r2SCAN+rVV10 run on (101) surface of α-cristobalite SiO₂ with 4.9 Q³ silanols/nm², band of the Si-O stretch of OH bonded to Si (mixed with the bend of OH bonded to Si; motion of the slab's own bonds; 6 modes per cell) at the reacting site before the step O-H* + SiMe3(OMe) → O-SiMe2(OMe)* + CH4, supercell cross-section 1.6 nm² (remark: not checked against measurements) finished: integrated IR absorption intensity per cell, polarised along the surface normal = 480 km/mol